DFT results

compound; system; theory; remark; result
one H substituting for O in amorphous In-W-Zn oxide (In:W:Zn = 3:1:2); avg. over sites; DD-PBE0; "a learned potential made the glass; not checked against measurements; single trapped electrons weren't searched, and may be lower in hybrids; at some sites another trap is over 1 eV lower"; "(+/-) transition level below the conduction band 0.19 eV; depth of the ε(+1/-1) transition level below the CBM, after any downhill hop at each charge -0.01 eV"
amorphous In-Ga mixed oxide with a molar In-to-Ga ratio of 3:1; O atom (bonded to 2 In and 1 Ga at 1.90 to 2.14 Å), pristine, quenched model 8; r²SCAN with semicore states; "such values missed their lab check; a learned potential made the glass"; ¹⁷O quadrupole coupling constant (C_Q) 4.35 MHz